Simulation summary

Experimentally, InP (F-43m) has an ionisation energy of 5.7 eV (sum of gap and electron affinity). With PBE+rVV10L, we obtain for the (10-10) surface of wurtzite InP (space group P63mc) (14.4 Å film) an ionization energy of 5.14 eV.

With r2SCAN, we obtain for an Al-on-Ga substitution (site 3 of 3) in Ga3InAs2Sb2 (space group No. 156) (doped at 1 in 12, biaxially strained by +1.6% in the (0001) plane) a substitution energy E_sub of -0.28 eV.

With r2SCAN, we obtain for a freestanding sheet of MoWSe3Te (space group No. 12) (thickness 1 layer) (remark: doubtful) an electron affinity χ of 4.07 eV.

With PET-OMat-S (machine-learned potential), we obtain for IrCoCdSi (space group P4mm) a min. optical phonon freq. at Γ (imag. as negative) of 83.51 cm⁻¹.

With LDA, we obtain for cubic antiperovskite Ca3NBi (remark: doubtful: the gap is so narrow that the bands may be inverted) an electron effective mass m* of 0.11 m0.

With r2SCAN, we obtain for NiCoFe (space group No. 107) a D(E) averaged from about 0.2 eV below to about 0.2 eV above E_F of 0.822 states/eV per atom, a mean carrier speed at the Fermi energy of 3.218 10⁵ m/s, a spin polarization ratio near the Fermi energy of -64.93 % and a maximum local spin moment of 2.820 μ_B.

With PET-MAD-S 1.6 (machine-learned potential), we obtain for SnAu2La2As(11-20) surface (space group No. 187) (9.4 Å slab) a surface energy γ of 0.94 J/m².

In experiments on bulk Sb2Se3 (orthorhombic, Pnma), the smallest direct gap is 1.17 eV (298 K). Calculations on a freestanding sheet of Sb2Se3 (space group No. 62) (thickness 1 layer) with HSE06@PBE yield a calculated direct band gap of 1.385 eV.

Calculations on Al3GaInB3N8 (space group No. 6) with PET-OMAD-S (machine-learned potential) yield a Hill shear modulus of 120.6 GPa, a Hill-averaged Young's modulus of 306.7 GPa, a highest Γ-point phonon frequency of the simulation cell of 1087 cm⁻¹, a Hill-averaged Poisson ratio of 0.272, a polycrystalline P-wave velocity of 9.141 km s⁻¹ and a polycrystalline transverse sound velocity of 5.118 km s⁻¹.

Calculations on Ni2Pd3PtSi3(010) surface (space group No. 38) (5.3 Å slab) with SevenNet-l3i5 (machine-learned potential) yield a surface energy γ of 1.60 J/m².

With AM05, we obtain for a neutral native C interstitial in ordered Sn0.5Si0.5C (space group No. 156) (36-atom supercell) a total magnetization of the cell of 2 μ_B and a maximum local spin moment of 0.344 μ_B.

Calculations on a (110)-oriented surface of osbornite (TiN) (17.8 Å slab) with r2SCAN yield a surface energy γ of 2.96 J/m².

With WC, we obtain for PtBaSi3 (space group No. 107) a D(E) averaged from about 0.2 eV below to about 0.2 eV above E_F of 0.339 states/eV per atom.

With PBE, we obtain for Pt2Si3(0001) surface (space group No. 194) (18.2 Å slab) a D(E) averaged from about 0.2 eV below to about 0.2 eV above E_F of 0.327 states/eV per atom.

With revPBE, we obtain for rocksalt YSb(001) surface (space group No. 225) (18.6 Å slab) a calculated VBM–CBM gap of 0.00 eV.

With PBEsol, we obtain for AlZr2N MAX phase(10-10) surface (11.2 Å slab) a mean nearest-neighbor separation of 2.375 Å, a slab thickness between the outermost nuclei of 9.704 Å and a closest atom–atom distance of 2.178 Å.

Calculations on InTlClBr (space group No. 99) with LDA yield a calculated VBM–CBM gap of 1.58 eV.

Calculations on Fe5B2Si (space group No. 140) with LDA yield a D(E) averaged from about 0.4 eV below to about 0.4 eV above E_F of 1.071 states/eV per atom, a spin polarization ratio near the Fermi energy of -31.78 % and a maximum local spin moment of 1.497 μ_B.

With revPBE, we obtain for GeSi2C2Sn (space group No. 119) a D(E) averaged from about 0.4 eV below to about 0.4 eV above E_F of 0.114 states/eV per atom.

Calculations on ordered Sr0.5Ca0.5Mg2 (space group No. 186) with PBEsol yield a D(E) averaged from about 0.4 eV below to about 0.4 eV above E_F of 0.705 states/eV per atom and a ΔH_mix relative to CaMg2 (P63/mmc) and SrMg2 (P63/mmc) of 2.015 meV/atom.

Calculations on a Co-on-Fe substitution in NiPtFe (space group No. 156) (25% Co-doped, under -1% (0001) epitaxial strain) with RPBE yield a D(E) averaged from about 0.4 eV below to about 0.4 eV above E_F of 0.935 states/eV per atom, a spin polarization ratio near the Fermi energy of -59.23 %, a total magnetization of the cell of 14.2 μ_B and a maximum local spin moment of 2.875 μ_B.

Calculations on the (100) surface of ZrTiO4 (space group I-4m2) (5.9 Å film) with PBE yield a surface energy γ of 0.66 J/m².

Calculations on a S-on-P substitution in Re2Na2AsP (space group No. 99) (doped at 1 in 4, biaxially strained by +3% in the (001) plane) with LDA yield a D(E) averaged from about 0.4 eV below to about 0.4 eV above E_F of 0.550 states/eV per atom.

With optB88-vdW, we obtain for a freestanding sheet of NbSSe (space group No. 160) (thickness 1 layer) a D(E) averaged from about 0.2 eV below to about 0.2 eV above E_F of 0.924 states/eV per atom.

Calculations on LaNaTe2(10-10) surface (space group No. 166) (6.6 Å slab) with r2SCAN yield an ionization energy of 4.53 eV.

Calculations on a Cu-on-Pd substitution in delafossite CoPdO2 (space group No. 166) (doped with 14.3% copper) with PBEsol yield a unit-cell edge length a of 2.810 Å, a c-axis length of 17.57 Å, an average distance from the impurity site to the 2 nearest atoms of 1.916 Å and a change in average atomic volume of -0.618 %.

Calculations on ReTe2(110) surface (space group No. 205) (9.2 Å slab) with PBEsol yield a mean nearest-neighbor separation of 2.608 Å, a slab thickness between the outermost nuclei of 8.442 Å and a closest atom–atom distance of 2.531 Å.

Calculations on an Au-on-Pd substitution in PdSe (space group No. 164) (sublattice concentration 1/18) with r2SCAN+rVV10 yield a D(E) averaged from about 0.4 eV below to about 0.4 eV above E_F of 0.519 states/eV per atom.

Calculations on the (10-10) surface of WN (space group P63mc) (10.1 Å film) with PBE yield a mean nearest-neighbor separation of 1.993 Å, a slab thickness between the outermost nuclei of 8.755 Å and a closest atom–atom distance of 1.957 Å.

Calculations on a Cd-on-Pt substitution in PtAsCu6 (space group No. 225) (sublattice concentration 1/4) with PBE (remark: doubtful) yield a substitution energy E_sub of 1.25 eV.

In the lab, Mg0.5Zn0.5O (alloy) shows a band gap of 4.5 eV (film). With HSE06@PBE, we obtain for ordered Mg0.5Zn0.5O(010) surface (space group No. 12) (4.6 Å slab) (remark: doubtful: the step to a band edge, which was taken from another method's bands, may not hold here) a calculated VBM–CBM gap of 1.79 eV.

With PBEsol, we obtain for a neutral Li interstitial in Al2PAs (space group R3m) (28-atom cell, from the pure elements) an E_form of 0.20 eV.